[DFT (LDA)] polar orthorhombic (Pca21) Hf0.5Zr0.5O2 with La on 6.25% of the cation sites and compensating vacancies on 1.56% of the O sites, (001) film at -1% biaxial strain, one quasi-random Hf15Zr15La2O63 cell, uniform polarization reversal with the polar and spacer layers swapping roles (remark: not checked against measurements): barrier height for polarization switching = 49.5 meV per formula unit, total energy change on polarization reversal with the dopant configuration frozen = 35.3 meV per formula unit, switched charge density along c divided by two (P_s) = 51.1 μC/cm2
[r2SCAN+rVV10] cation-deficient wurtzite GaN with 6.25% of cation sites vacant to compensate Hf on 18.8% of cation sites, zero external stress, single Ga36Hf9N48 SQS cell, concerted ferroelectric switching via layered hexagonal geometry (remark: not checked against measurements): barrier height for polarization switching = 237.0 meV per formula unit, total energy change on polarization reversal with the dopant configuration frozen = -2.4 meV per formula unit, switched charge density along c divided by two (P_s) = 110.1 μC/cm2
[HSE06 on r2SCAN+rVV10 geometries] Lu/Ta co-substituted Pca2₁ Hf0.5Zr0.5O2 (Lu on 12.5% of cation sites, Ta on 12.5% of cation sites), unstressed, one Hf12Zr12Lu4Ta4O64 SQS, +P to −P along the lowest unconstrained path located, 32 f.u. switched (remark: not checked against measurements): barrier height for polarization switching = 33.3 meV per formula unit
[r2SCAN+rVV10] GaN in the wurtzite structure, (0001) film with ε_xx = ε_yy = -1% in the film plane, all dipoles reversed together via the layered hexagonal structure (remark: not checked against measurements): barrier height for polarization switching = 642.7 meV per formula unit
[HSE06 on r2SCAN+rVV10 geometries] polar orthorhombic (Pca21) ZrO2 with Co on 6.25% of the cation sites and compensating vacancies on 3.12% of the O sites, unstressed, one Zr30Co2O62 SQS, +P to −P along the lowest unconstrained path located, 32 f.u. switched (remark: not checked against measurements; its saddle is one of uniform reversal): barrier height for polarization switching = 20.4 meV per formula unit
[DFT (r2SCAN)] wurtzite GaN with Gd on 8.33% of the cation sites, (0001) film at -3% biaxial strain, one quasi-random Ga44Gd4N48 cell, lowest unconstrained path found for polarization reversal in 48 formula units (remark: not checked against measurements): barrier height for polarization switching = 101.0 meV per formula unit
[HSE06 on r2SCAN+rVV10 geometries] wurtzite Al0.67Sc0.33N with Mg on 12.5% of the cation sites and compensating vacancies on 4.17% of the N sites, unstressed, one Al26Sc16Mg6N46 SQS, +P to −P along the lowest unconstrained path located, 48 f.u. switched (remark: not checked against measurements; its saddle is one of uniform reversal): barrier height for polarization switching = 15.0 meV per formula unit
[HSE06 on r2SCAN+rVV10 geometries] O-doped wurtzite AlN with O on 6.25% of anion sites and charge-compensating vacancies on 2.08% of cation sites, mechanically free, Al47N45O3 cell, homogeneous polarity inversion along the layered hexagonal pathway (remark: not checked against measurements): barrier height for polarization switching = 205.2 meV per formula unit